Relaxed structures from a DFT study of an ordered monolayer of the alcohol C4H10O (R-OH → RO* + ½ H2, R = butyl) on bare Pt(111)

They can include metastable forms, forms that only their symmetry keeps from distorting, and reference structures, such as a clean host or a free molecule. Many lattices were held, and may come from another functional. Learned potentials proposed many of the starting structures, and made any amorphous part.

A slab (4 C, 9 H, 1 O and 12 Pt atoms), relaxed in rev-vdW-DF2 with the first 6 atoms held:
26
Lattice="-4.1634 2.4037 0 0 -4.8075 0 0 0 30" pbc="T T F"
Pt 0 -3.205 1
Pt -1.388 -0.801 1
Pt -2.776 1.603 1
Pt -2.776 -1.603 3.266
Pt 0 -1.603 3.266
Pt -1.388 0.801 3.266
Pt -1.409 -2.392 5.533
Pt -2.779 0.006 5.554
Pt -0.028 -0.01 5.563
Pt -2.794 -3.188 7.848
Pt -0.015 -3.188 7.796
Pt -1.399 -0.784 7.918
H -2.551 -2.758 9.819
O -1.599 -0.885 9.934
H -0.843 -2.782 10.378
C -1.769 -2.161 10.453
H -3.291 0.781 11.796
C -2.308 -2.115 11.879
H -3.245 -1.531 11.887
H -1.62 0.702 12.343
C -2.549 1.293 12.435
H -1.58 -1.573 12.511
C -3.019 1.308 13.887
H -3.957 1.88 13.999
H -3.203 0.288 14.262
H -2.267 -3.031 14.544

A slab (4 C, 9 H, 1 O and 12 Pt atoms), relaxed in rev-vdW-DF2 with the first 6 atoms held:
26
Lattice="-4.1634 2.4037 0 0 -4.8075 0 0 0 30" pbc="T T F"
Pt 0 -3.205 1
Pt -1.388 -0.801 1
Pt -2.776 1.603 1
Pt -2.776 -1.603 3.266
Pt 0 -1.603 3.266
Pt -1.388 0.801 3.266
Pt -1.387 -2.273 5.528
Pt -4.116 -2.264 5.575
Pt -2.824 0.141 5.58
Pt -1.386 -0.301 7.767
Pt -2.799 -2.666 7.946
Pt -4.135 -0.261 7.952
O -1.375 -2.827 9.595
H -1.349 -0.787 10.144
C -1.383 -1.803 10.604
H -3.515 -1.707 10.882
H -0.455 -1.93 11.195
C -2.616 -1.955 11.479
H -2.708 -3.019 11.764
H -2.484 -0.027 12.441
C -2.543 -1.089 12.737
H -0.521 -3.522 13.151
H -1.603 -1.304 13.278
C -3.731 -1.3 13.673
H -3.757 -2.335 14.054
H -3.686 -0.625 14.543

A slab (4 C, 9 H, 1 O and 12 Pt atoms), relaxed in rev-vdW-DF2 with the first 6 atoms held:
26
Lattice="-4.1634 2.4037 0 0 -4.8075 0 0 0 30" pbc="T T F"
Pt 0 -3.205 1
Pt -1.388 -0.801 1
Pt -2.776 1.603 1
Pt -2.776 -1.603 3.266
Pt 0 -1.603 3.266
Pt -1.388 0.801 3.266
Pt -4.125 -2.417 5.536
Pt -1.348 -2.442 5.548
Pt -2.759 -0.03 5.563
Pt -1.298 -0.869 7.799
Pt -4.063 -0.876 7.922
Pt -2.691 1.526 7.853
H -2.955 -2.864 9.806
O -4.092 -1.094 9.941
H -2.076 -1.411 10.393
C -3.081 -1.894 10.454
H -2.249 0.624 11.746
C -3.403 -2.372 11.866
H -0.218 -0.482 11.853
H -1.342 -2.795 12.335
C -2.321 -3.301 12.406
H -3.508 -1.487 12.52
C -2.585 1.075 13.847
H -3.551 0.549 13.937
H -1.799 0.397 14.216
H -2.621 -2.861 14.523

A slab (8 C, 18 H, 2 O and 28 Pt atoms), relaxed in rev-vdW-DF2 with the first 14 atoms held:
56
Lattice="-9.7146 -2.4037 0 0 -4.8075 0 0 0 30" pbc="T T F"
Pt -6.939 -5.609 1
Pt -4.163 -5.609 1
Pt -8.327 -3.205 1
Pt -5.551 -3.205 1
Pt -2.776 -3.205 1
Pt 0 -3.205 1
Pt -1.388 -0.801 1
Pt -8.327 -6.41 3.266
Pt -6.939 -4.006 3.266
Pt -4.163 -4.006 3.266
Pt -1.388 -4.006 3.266
Pt -5.551 -1.603 3.266
Pt -2.776 -1.603 3.266
Pt 0 -1.603 3.266
Pt -5.55 -4.826 5.537
Pt -2.753 -4.823 5.534
Pt -4.148 -2.421 5.518
Pt -8.302 -4.831 5.557
Pt -6.932 -2.404 5.559
Pt -1.365 -2.4 5.566
Pt -0.001 -0.022 5.56
Pt -9.672 -5.652 7.836
Pt -4.122 -5.64 7.809
Pt -5.503 -3.253 7.803
Pt -8.295 -3.249 7.831
Pt -2.747 -3.247 7.815
Pt -6.894 -5.67 7.941
Pt -1.344 -0.856 7.943
O -1.638 -0.716 9.917
O -6.851 -5.596 9.956
H -4.758 -5.435 10.021
H -5.505 -3.082 9.994
H -9.403 -5.087 10.383
H -9.384 -2.595 10.397
C -5.632 -5.84 10.618
H -3.209 -2.361 10.701
C -0.541 -0.744 10.812
C -5.348 -2.493 10.94
C -0.111 -2.136 11.254
H -5.67 -5.237 11.55
H -3.751 -3.817 11.54
C -3.93 -2.731 11.457
H -0.999 -2.699 11.591
H -0.893 -4.981 11.697
H -6.104 -2.871 11.652
H -7.888 -3.941 11.963
H -7.995 -6.458 12.186
C -8.782 -4.444 12.369
H -3.694 -0.962 12.732
C -3.658 -2.061 12.807
C -8.379 -5.786 12.966
H -9.172 -3.792 13.171
H -2.662 -2.329 13.195
H -9.238 -6.282 13.449
H -4.404 -2.369 13.561
H -7.595 -5.664 13.731

A slab (8 C, 18 H, 2 O and 28 Pt atoms), relaxed in rev-vdW-DF2 with the first 14 atoms held:
56
Lattice="-9.7146 -2.4037 0 0 -4.8075 0 0 0 30" pbc="T T F"
Pt -6.939 -5.609 1
Pt -4.163 -5.609 1
Pt -8.327 -3.205 1
Pt -5.551 -3.205 1
Pt -2.776 -3.205 1
Pt 0 -3.205 1
Pt -1.388 -0.801 1
Pt -8.327 -6.41 3.266
Pt -6.939 -4.006 3.266
Pt -4.163 -4.006 3.266
Pt -1.388 -4.006 3.266
Pt -5.551 -1.603 3.266
Pt -2.776 -1.603 3.266
Pt 0 -1.603 3.266
Pt -8.338 -4.758 5.547
Pt -5.571 -4.767 5.507
Pt -2.75 -4.756 5.512
Pt -4.174 -2.373 5.503
Pt -9.689 -7.173 5.551
Pt -1.417 -2.37 5.594
Pt -6.936 -2.391 5.66
Pt -4.156 -5.456 7.705
Pt -9.701 -5.45 7.835
Pt -6.939 -5.432 7.844
Pt -5.555 -3.023 7.902
Pt -2.748 -3 7.902
Pt -1.378 -0.617 7.858
Pt -8.327 -3.03 7.999
O -4.206 -3.018 9.572
H -0.903 -0.804 9.878
H -3.778 -5.031 10.028
O -8.524 -3.256 9.997
H -6.208 -4.81 10.258
C -4.194 -4.111 10.508
C -0.028 -0.503 10.573
H -0.141 -4.209 10.692
C -5.566 -4.416 11.077
H -3.485 -3.805 11.304
H -6.054 -3.49 11.426
H -2.322 -1.649 11.605
H -9.626 -4.708 11.726
H -7.43 -6.343 11.82
H -4.906 -1.514 11.843
C -0.221 -1.256 11.888
C -5.485 -5.45 12.202
C -1.667 -1.208 12.38
H -1.986 -4.963 12.489
H -9.252 -3.238 12.649
C -6.868 -5.907 12.664
H -7.453 -5.06 13.058
H -4.92 -5.028 13.055
H -6.797 -1.86 13.458
H -1.551 -2.995 13.628
C -1.863 -1.939 13.707
H -2.918 -1.922 14.024
H -1.263 -1.478 14.509

A slab (8 C, 18 H, 2 O and 28 Pt atoms), relaxed in rev-vdW-DF2 with the first 14 atoms held:
56
Lattice="-9.7146 -2.4037 0 0 -4.8075 0 0 0 30" pbc="T T F"
Pt -6.939 -5.609 1
Pt -4.163 -5.609 1
Pt -8.327 -3.205 1
Pt -5.551 -3.205 1
Pt -2.776 -3.205 1
Pt 0 -3.205 1
Pt -1.388 -0.801 1
Pt -8.327 -6.41 3.266
Pt -6.939 -4.006 3.266
Pt -4.163 -4.006 3.266
Pt -1.388 -4.006 3.266
Pt -5.551 -1.603 3.266
Pt -2.776 -1.603 3.266
Pt 0 -1.603 3.266
Pt -9.696 -7.096 5.525
Pt -8.32 -4.687 5.505
Pt -5.561 -4.679 5.507
Pt -4.182 -2.279 5.525
Pt -2.725 -4.673 5.58
Pt -1.439 -2.276 5.581
Pt -6.941 -2.306 5.708
Pt -9.688 -5.213 7.751
Pt -4.194 -5.169 7.752
Pt -6.94 -5.15 7.887
Pt -1.417 -5.149 7.913
Pt -2.761 -2.724 7.932
Pt -8.305 -2.76 7.967
Pt -5.566 -2.739 7.965
O -9.696 -3.033 9.548
O -4.204 -2.663 9.612
H -4.006 -4.676 10.199
H -0.37 -3.561 10.42
H -6.367 -4.108 10.468
C -4.272 -3.68 10.622
C -0.01 -4.572 10.7
H -8.686 -6.881 11.069
C -5.662 -3.73 11.238
H -1.888 -0.63 11.278
H -3.506 -3.412 11.378
H -5.988 -2.703 11.486
C -0.904 -0.423 11.741
H -0.464 -1.403 12.002
H -5.316 -5.615 12.232
H -7.821 -5.141 12.219
C -5.724 -4.618 12.481
H -1.562 -3.429 12.747
C -7.153 -4.758 13.007
C -1.082 -4.391 13.007
H -5.071 -4.204 13.271
H -7.553 -3.782 13.332
H -0.091 -4.136 13.427
H -2.912 -5.377 13.669
H -7.207 -5.446 13.867
C -1.915 -5.119 14.063
H -1.426 -1.25 14.371
H -2.058 -4.504 14.965

A slab (4 C, 9 H, 1 O and 16 Pt atoms), relaxed in rev-vdW-DF2 with the first 8 atoms held:
30
Lattice="-5.5512 0 0 0 -4.8075 0 0 0 30" pbc="T T F"
Pt -2.776 -3.205 1
Pt 0 -3.205 1
Pt -4.163 -0.801 1
Pt -1.388 -0.801 1
Pt -4.163 -4.006 3.266
Pt -1.388 -4.006 3.266
Pt -2.776 -1.603 3.266
Pt 0 -1.603 3.266
Pt -2.801 -0.043 5.526
Pt -4.2 -2.452 5.552
Pt -1.402 -2.442 5.569
Pt -0.028 -0.028 5.559
Pt -2.835 -3.274 7.83
Pt -4.194 -0.886 7.824
Pt -0.044 -3.288 7.94
Pt -1.45 -0.871 7.852
H -1.255 -0.325 9.848
O -0.184 -3.32 9.946
C -0.61 -4.497 10.569
H -3.313 -3.855 10.651
H -5.309 -0.359 10.82
H -2.348 -2.397 10.874
C -2.698 -3.308 11.392
C -1.485 -4.157 11.772
H -1.802 -0.298 12.245
H -4.415 -2.305 12.275
H -0.866 -3.62 12.514
C -3.558 -2.92 12.592
H -3.951 -3.811 13.11
H -2.975 -2.341 13.328

A slab (4 C, 9 H, 1 O and 16 Pt atoms), relaxed in rev-vdW-DF2 with the first 8 atoms held:
30
Lattice="2.7756 4.8075 0 -2.7756 4.8075 0 0 0 30" pbc="T T F"
Pt 0 1.603 1
Pt -1.388 4.006 1
Pt 1.388 4.006 1
Pt 0 6.41 1
Pt 0 3.205 3.266
Pt -1.388 5.609 3.266
Pt 1.388 5.609 3.266
Pt 0 8.012 3.266
Pt 1.385 7.201 5.535
Pt 1.387 2.409 5.569
Pt 0.006 4.795 5.552
Pt 2.766 4.795 5.552
Pt 0.002 1.578 7.829
Pt -1.387 3.982 7.832
Pt -0.002 6.394 7.836
Pt 1.389 3.992 7.96
O 1.459 3.961 9.962
H -0.611 3.676 10.131
H -0.178 6.171 10.168
C 0.257 4.114 10.693
C -0.062 5.547 11.093
H -0.843 1.469 11.452
H 0.387 3.49 11.603
H -1.058 5.554 11.579
H 0.285 8.223 11.747
C 0.984 6.174 12.011
C 0.531 7.525 12.564
H 1.193 5.478 12.846
H -1.474 3.18 13.201
H -0.378 7.404 13.18

A slab (4 C, 9 H, 1 O and 16 Pt atoms), relaxed in rev-vdW-DF2 with the first 8 atoms held:
30
Lattice="-5.5512 0 0 0 -4.8075 0 0 0 30" pbc="T T F"
Pt -2.776 -3.205 1
Pt 0 -3.205 1
Pt -4.163 -0.801 1
Pt -1.388 -0.801 1
Pt -4.163 -4.006 3.266
Pt -1.388 -4.006 3.266
Pt -2.776 -1.603 3.266
Pt 0 -1.603 3.266
Pt -5.55 -4.752 5.521
Pt -4.15 -2.336 5.516
Pt -1.399 -2.337 5.516
Pt -2.776 -4.766 5.717
Pt -5.548 -2.938 7.738
Pt -2.773 -2.874 7.894
Pt -4.143 -0.479 7.965
Pt -1.398 -0.487 7.955
O -5.547 -0.707 9.573
H -5.537 -3.51 10.228
C -0.04 -4.543 10.638
H -2.172 -4.38 10.889
H -1.752 -1.988 10.985
H -4.682 -4.717 11.245
C -1.3 -4.746 11.466
C -1.526 -1.391 11.885
H -0.586 -1.799 12.302
H -1.211 -4.104 12.361
H -3.606 -1.161 12.504
C -2.653 -1.542 12.906
H -2.814 -2.597 13.18
H -2.436 -0.983 13.831
